First-principles data

Task: estimate the r2SCAN result for vanadium incorporated on the tungsten sublattice in ditungsten nitride (W$_{2}$N) in #141.
Answer: Bader charge on V 1.13 e, V site moment, m(V) 0 Bohr magnetons, Ω$_{rel}$ -2.5 Å3 and closest V-N contact 2.05 Å

Q: What does r2SCAN+rVV10 give for a C atom (in C2H6N; bonded to 3 H and N; one of 2 alike) of the adsorbed product of the step Ti(NMe2)4 → Ti(NMe2)3* + NMe2* on Si(100)-p(2×2) (clean, buckled dimers) (coverage 0.85 per nm²) (remark: the product may have lower forms)?
A: The minimum C–H bond length is 1.09 Å, the longest C–H bond is 1.10 Å, the bonded C–N distance is 1.45 Å and the vertical offset Δz from the highest non-H atom of the pre-adsorption surface is 1.7 Å.

Q: What does PBEsol give for the band of the O-H stretch of OH bonded to Ga and W (one mode per cell) at the reacting site after the step O-WF5* + H2O → O-WF4(OH)* + HF (earlier: WF6 binds at O-H and loses F as HF) on amorphous InGaZnO$_{4}$ with a surface OH density of 6.9 nm⁻² (1.2 nm² cell) (remark: one small patch, and a learned potential made the glass; the product may have lower forms)?
A: The mean bond distance of the stretching bonds is 0.974 Å.

Q: What does HSE06 on r2SCAN geometries give for an O atom (bonded to 2 In and 2 Zn; 2.56 Å from the defect) at an O vacancy holding one H (charge -1; as H on metal; the missing O was bonded to 1 In and 3 Zn; nearest metals In at 1.5 Å, Zn at 1.8 Å, Zn at 1.9 Å, Zn at 2.2 Å and In at 3.3 Å) in amorphous InZnO_x (In/Zn = 1/3) (remark: such values missed their lab check; a learned potential made the glass; it may ionize in a larger cell; metals trap two of the electrons, and in HSE06 such forms are almost never as stable as charge +1)?
A: The ¹⁷O QCC (C_Q) is -1.81 MHz.

Task: estimate the rev-vdW-DF2 result for solid Ga(C8H13O3)3 (C8H13O3 has SMILES CC([O-])=CC(=O)OC(C)(C)C) (molecular crystal, space group P21/c, 4 formula units per primitive cell, hypothetical packing copied from the Al analogue).
Answer: calculated density 1.382 g/cc and unit cell dimension along the unique axis 15.984 Å

Task: estimate the rev-vdW-DF2 result for the BHCl$_{2}$ adsorbate on Rh(100).
Answer: shortest Cl-Rh distance (adsorbate Cl, surface Rh) 2.46 Å, shortest B-Rh distance (adsorbate B, surface Rh) 2.11 Å, shortest H-Rh distance (adsorbate H, surface Rh) 1.67 Å, length of the longest Cl-B bond within the adsorbed species 2.03 Å and length of the B–H bond in the adsorbed state 1.41 Å

Task: estimate the HISS result for a Ge dangling bond (backed by three Ge) near the interface of HfO2 on Ge(001) (0.7 Å into the Ge from interface 2, the lower (001) face of Ge against HfO2, total charge 0, reaction: Ge-H + H′2 → Ge-H′ + HH′) (remark: one path at one site in one model; an end point may not be fully relaxed; more than one step, with one saddle converged; the path dips below its start; not checked against measurements).
Answer: forward barrier height 1.44 eV

Task: estimate the RPBE result for Ge solute occupying a host-atom site in the Σ5 (310)/[001] symmetric tilt GB of fcc Cu (one Ge atom per 0.20 nm² of boundary, pulled along its normal at 0 K with the lateral lattice held, 40-site bicrystal 3.6 Å across at its narrowest with boundaries 12 Å apart) (remark: not checked against measurements).
Answer: change in ideal tensile strength relative to the clean grain boundary -19.1 %

Q: What does PBEsol on rescaled r2SCAN geometries give for an excess carbon atom in a-Ta$_{4}$N$_{5}$ (mean over cells, without zero-point energy) (remark: not checked against measurements; a most stable site has a host atom moved to another place, and a lower one may have been missed; an unconverged hop may be higher; a cell of the glass isn't fully settled; the settled glass's own saddles weren't calculated, which makes the barrier unsure; for H in metallic glasses such barriers are mostly above the measured ones; a learned potential made the glass)?
A: The activation barrier for diffusion is 3.80 eV.

Q: What does r2SCAN give for an O atom (bonded to 3 Ga; 3.51 Å from the defect) at an O vacancy (charge +2; the missing O was bonded to 1 In, 2 Ga and 1 Zn; nearest metals In at 2.0 Å, Ga at 2.3 Å, Zn at 2.4 Å, Ga at 2.4 Å and In at 2.7 Å) in amorphous In-Ga-Zn oxide (In:Ga:Zn = 1:3:2) (remark: such values missed their lab check; a learned potential made the glass; includes a lasting rearrangement of the glass)?
A: The ¹⁷O QCC (C_Q) is 5.08 MHz and the quadrupolar asymmetry parameter η$_{Q}$ is 0.37.

Task: estimate the harmonic transition-state theory on r2SCAN+rVV10//rev-vdW-DF2 result for the elementary step SiH$_{2}$I$_{2}$* → SiHI$_{2}$* + H* on NiSi$_{2}$(111) (Si termination) with CO pre-adsorbed at 7.8 per nm² (1.15 nm² cell) (remark: the same calculation in rev-vdW-DF2 missed its lab check on clean surfaces' barriers; the layer has a lower arrangement that the search missed; the surface itself rearranges; counts from the reactant's rearranged layer; the top may be too high, as its layer is in a higher form than the reactant's; the layer is metastable).
Answer: log10 γ (reaction probability per gas-phase collision with the surface, no blocking by the layer, 300 °C) -9.0

Q: What does LAK on r2SCAN geometries give for a Ga atom (bonded to 4 O at 1.80 to 1.89 Å) (the 2nd highest in coupling of 3 such) in amorphous GaZnO_x (Ga/Zn = 5/1) (defect-free, quenched sample 7) (remark: such values missed their lab check; a learned potential made the glass)?
A: The nuclear quadrupole coupling constant C_Q of ⁷¹Ga is 21.4 MHz.

Q: What does ωB97M-V/SMD//B3LYP-D4 give for NH$_{2}$O⁻ attack on a Si(GeH$_{3}$)$_{3}$-GeH$_{3}$ cluster representing SiGe with Si–Ge bond rupture in aqueous medium (3 further explicit waters, etchant at 1 mol/L, associative path) (remark: this method missed its lab check; ωB97M-V's barriers for Ge and SiGe are far above those from measured etch rates)?
A: The ΔG‡(25 °C, largest rise from reactants or any earlier minimum) is 70.8 kJ/mol, the log10 of the pseudo-first-order Eyring rate constant per bond in s⁻¹ at 25 °C and 1 mol/L etchant is 0.4 and the log_10 of the per-bond second-order Eyring rate constant (M⁻¹ s⁻¹) at 25 °C in the dilute limit is 0.4.

Task: estimate the HSE06 + a hydrogenic model with r2SCAN's band mass result for sodium incorporated on the bismuth sublattice in rhombohedral bismuth telluride in #166 (remark: spin-orbit coupling matters here, and is left out; this method missed its lab check).
Answer: (-/0) acceptor level above the valence band 0.00 eV, (-/0) acceptor level below the conduction band 0.86 eV, (2-/-) double acceptor level above the valence band 0.00 eV and (2-/-) double acceptor level below the conduction band 0.86 eV

Q: What does RPBE on rescaled r2SCAN geometries give for a free-standing 0.62 nm thick (010) film of TiSi2 in Fddd (with a the shortest axis and c the longest, 9 atomic layers, both faces Si-terminated and cut 0.72 Å above the next Ti layer, with 4.9 O atoms/nm² adsorbed in an ordered layer on the top face) (remark: this method missed its lab check on elements' work functions)?
A: The average work function of the top and bottom surfaces is 4.70 eV.

Task: estimate the ωB97M-V/SMD//B3LYP-D4 result for the second transition state in the aqueous oxidation of the Ge-Si bond of Ge(SiH3)3-SiH3 (a cluster model of SiGe) by H2O2 with HF (3 further explicit waters, etchant at 1 mol/L, its parts already together, multistep oxidation; at this point: Ge-O forms, Ge-Si breaks, O-O breaks and 2 H transfers).
Answer: Ge-Si Wiberg bond order (bond to the leaving group) 0.71, central Ge atomic charge (IAO) -0.31 e, charge of the departing Si atom in the intrinsic atomic orbital basis 0.68 e and forming-bond Ge–O Wiberg index 0.14

Q: What does r2SCAN give for an O atom (bonded to 3 In and 1 Ga; 2.79 Å from the defect) at an O vacancy with one H 2.6 Å away (charge -1; as H on metal; the missing O was bonded to 3 In; the metals nearest to the vacant site are In at 1.9 Å, In at 2.2 Å, In at 2.3 Å, In at 2.9 Å and Zn at 3.2 Å) in amorphous phase of In-Ga-Zn-O with 10:1:1 cation stoichiometry (remark: such values missed their lab check; a learned potential made the glass; it may ionize in a larger cell; metals trap two of the electrons, and in HSE06 such forms are almost never as stable as charge +1)?
A: The ¹⁷O QCC (C_Q) is 2.46 MHz and the quadrupolar asymmetry parameter η$_{Q}$ is 0.83.

Q: What does harmonic transition-state theory on rev-vdW-DF2 give for CH$_{3}$CCH$_{2}$* → CH$_{2}$CCH$_{2}$* + H* on Al/Cu-terminated η2-CuAl(001) (axes b < c < a) (remark: this method missed its lab check on barriers)?
A: The log10 k$_{fwd}$ (s⁻¹) at 200 °C is 6.1, the log10 k$_{fwd}$ (s⁻¹) at 300 °C is 7.2, the log10 k$_{fwd}$ (s⁻¹) at 400 °C is 8.0 and the log10 of the reverse rate coefficient in s⁻¹ per surface site at 300 °C, for unit coverages of the reacting species is 3.8.

Q: What does r2SCAN give for He migration by the interstitial mechanism in Ru2Al3 in I4/mmm (at the highest saddle for diffusion in three dimensions, He next to 2 Ru and 2 Al) (remark: rough, from a coarse k-mesh)?
A: The Ω$_{rel}$ is 9.0 Å3.

Task: estimate the r2SCAN result for chlorine incorporated on the selenium sublattice paired with chlorine incorporated on the selenium sublattice in 2H-tungsten diselenide (2H polytype, at the measured lattice, charge -1, C2v but nearly D3h symmetry, local vibrational mode: the only one, in a phonon gap) (remark: its lab check passed, but had no case like this).
Answer: isotope shift of the harmonic wavenumber (³⁷Cl in place of ³⁵Cl at both of the defect's Cl) -2.2 cm-1

Task: estimate the r2SCAN+rVV10 result for a C atom (bonded to H and 2 C; one of 4 alike) of intact adsorbed MgCp2 on bare GaN(10-10) (coverage 1.01 per nm²) (remark: partly dissociated, with a bond stretched by over 18%).
Answer: bonded C–H distance 1.08 Å, length of the shortest carbon–carbon bond 1.39 Å, C-C bond length (max) 1.43 Å and vertical offset Δz from the highest non-H atom of the pre-adsorption surface 2.6 Å

Q: What does rev-vdW-DF2 give for the RuO(OH)* fragmentation step giving RuO* + OH* on a RuAl(110) slab with an Al/Ru mixed termination?
A: The length of the breaking Ru-O bond in the transition state is 2.97 Å, the imaginary frequency of the transition state (magnitude, rigid slab) is 35 1/cm, the net QTAIM charge on the adsorbate in the transition state is -2.02 e and the ΔE$_{ZPE}$‡ for the forward reaction is -0.03 eV.

Q: What does binary-encounter-Bethe (BEB) theory on G0W0 levels//ωB97X-D3(BJ) give for gaseous InMe2(nPr) (name: dimethyl(propyl)indium) (remark: not checked against measurements)?
A: The ionization rate constant K$_{iz}$ for Maxwellian electrons at T$_{e}$ = 2 eV is 6.3e-16 m³/s, the ionization rate constant K$_{iz}$ for Maxwellian electrons at T$_{e}$ = 3 eV is 4.7e-15 m³/s, the ionization rate constant K$_{iz}$ for Maxwellian electrons at T$_{e}$ = 5 eV is 2.9e-14 m³/s and the ionization rate constant K$_{iz}$ for Maxwellian electrons at T$_{e}$ = 10 eV is 1.5e-13 m³/s.

Task: estimate the r2SCAN with semicore states result for an O atom (bonded to 2 In and 1 Zn at 1.91 to 2.08 Å) in amorphous phase of In-Ga-Zn-O with 2:1:2 cation stoichiometry (defect-free, quenched sample 5) (remark: such values missed their lab check; a learned potential made the glass).
Answer: ¹⁷O QCC (C_Q) 4.80 MHz

Q: What does LAK on r2SCAN geometries give for a Zn atom (bonded to 3 O; to 4 O without the defect; 2.99 Å from the defect) at an O vacancy holding two H (charge +2; as one H on metal and a hydroxyl; the missing O was bonded to 3 In and 1 Zn; nearest metals In at 2.2 Å, In at 2.4 Å, Zn at 2.5 Å, In at 3.1 Å and In at 3.2 Å) in amorphous In-Ga-Zn oxide (In:Ga:Zn = 1:3:6) (remark: such values missed their lab check; a learned potential made the glass)?
A: The zinc-67 quadrupolar coupling C_Q is 53.5 MHz.

Q: What does ωB97M-V/SMD//B3LYP-D4 give for Si(NHSiH$_{3}$)$_{3}$-NH$_{2}$ + HO$_{2}$⁻ (O-O intact) in aqueous solution, Si-N bond cleavage (silicon nitride cluster model) (3 further explicit waters, etchant at 1 mol/L, associative path) (remark: this method missed its lab check; the change with temperature is unreliable; ωB97M-V's Si-N barriers are far below those from measured etch rates)?
A: The ΔG‡(80 °C, largest rise from reactants or any earlier minimum) is 57.0 kJ/mol and the log10 of the pseudo-first-order Eyring rate constant per bond in s⁻¹ at 80 °C and 1 mol/L etchant is 4.4.

Q: What does optB88-vdW//rev-vdW-DF2 give for the surface reaction CH$_{3}$OH(ads) → CH$_{3}$O(ads) + H(ads) on Ru(10$\bar{1}$5) precovered with 1.8 ethylcyclopentadienyl groups per nm² (1.69 nm² cell) (remark: not checked against measurements)?
A: The reaction energy with each species adsorbed separately is -0.98 eV.

Task: estimate the r2SCAN+rVV10 result for a surface Si atom (bonded to 4 Ni and Si, and to N of the adsorbate; 0.1 Å above the adsorbate-free surface's top heavy atom) beside intact adsorbed SiH2(NHtBu)2 on clean NiSi(010) (Pnma setting, b the shortest axis) (coverage 0.44 per nm²) (remark: the thin slab distorts; the surface is metastable, as it has a lower form).
Answer: minimum Si–Ni bond length 2.25 Å, longest Si–Ni bond 2.54 Å, bond distance R(Si–Si) 2.46 Å and d(Si–N_ads) 1.96 Å

Q: What does transition-state theory with Eckart tunneling on ωB97M-V//ωB97X-D3(BJ) give for the gas-phase protolysis NbH3Cp2 + HCOOH → NbH3(HCOO)Cp + CpH (remark: this method missed its lab check on rates; part of the path wasn't followed, so the barrier may be higher)?
A: The log10 k$_{HPL}$ at 100 °C (k in cm³/molecule/s) is -36.5, the log10 k$_{HPL}$ at 200 °C (k in cm³/molecule/s) is -31.7, the log10 k$_{HPL}$ at 300 °C (k in cm³/molecule/s) is -28.6 and the log10 k$_{HPL}$ at 400 °C (k in cm³/molecule/s) is -26.3.

Q: What does r2SCAN on HSE06 geometries give for Cl on C's site next to N on C's site in 4H-SiC in P63mc (4H polytype, charge +1, spin 1/2, on the hexagonal site of C and the hexagonal site of C, about C1 symmetry)?
A: The net unpaired spin on all carbon atoms combined is 0.27 electrons, the net unpaired spin on all chlorine atoms combined is 0.02 electrons, the net unpaired spin on all nitrogen atoms combined is 0.00 electrons and the net unpaired spin on all silicon atoms combined is 0.70 electrons.

Q: What does PBEsol on rescaled r2SCAN geometries give for a free-standing wire, 0.99 nm across and running along [010], of palladium monosilicide (PdSi) in #62 (18 atoms per repeat, as Pd9Si9, 300 K, current along the wire) (remark: not checked against measurements)?
A: The ballistic conductance is 4.54 G₀, the ballistic electrical conductance divided by cross-section area is 0.461 ×10¹⁵ S/m², the ballistic conductance per unit area normalised by its bulk value is 0.924 and the (σ/τ)/(σ/τ)_bulk at equal constant τ is 0.610.

Task: estimate the r2SCAN+rVV10 result for the reaction Si-O + HCl → Si-Cl + H-O of one molecule with one Si-O bond in amorphous Si$_{40}$O$_{70}$ cell representing SiOₓ at x = 1.75 (at one 1.62 Å bond picked as typical, with the attacked Si bonded to 4 O, and the leaving O to 2 Si at an angle of 127° to the bond, in the product) (remark: the glass is a bond-switching model).
Answer: net atomic charge on the attacked Si (Bader) 3.19 e, q$_{Bader}$(leaving O) -1.50 e, Bader charge on the Cl atom of the molecule -0.75 e and partial charge (Bader) on the transferred H 0.69 e